Computed values

Y₂Zn₄AlGa₃ in C222 was studied in MACE-MPA-0 (machine-learned potential), where its G_H equals 45.86 GPa, its isotropic Young's modulus in the Voigt–Reuss–Hill (VRH) scheme equals 116.6 GPa, its maximum zone-centre vibrational frequency of the computational cell equals 272.0 cm⁻¹, its formation energy referenced to the I4/mmm phases of YZn₂Ga₂ and YZn₂Al₂ equals 0.225 meV atom⁻¹, its polycrystalline Poisson's ratio ν (Hill average) equals 0.271 and its aggregate compressional wave velocity V_P equals 4.907 km/s.

InSiS₃ in P3̄1m was studied in PET-MAD-S 1.6+D3(BJ) (machine-learned potential), where its formation enthalpy equals -0.82 eV/atom.

MgSnO₂ in I4mm (+1% (100) biaxial strain) was studied in rVV10, where its mean atomic volume equals 17.7 A^3/atom.

Within PBEsol, Pb2SrHf2O7 in I4/mmm is found to have a formation enthalpy of -2.61 eV/atom.